Computed values

HgGeSb$_2$ (I$\bar{4}$2d) | DFT-r2SCAN | formation energy from the elements: 0.07 eV per atom
ScPt (R-3m) | DFT-r2SCAN | theoretical density: 10.30 g/cc | E$_{compound}$ − E$_{competing}$ phases: 313 meV per atom | cohesive energy E$_c$: 5.86 eV per atom | DOS at E$_F$: 0.52 per eV per atom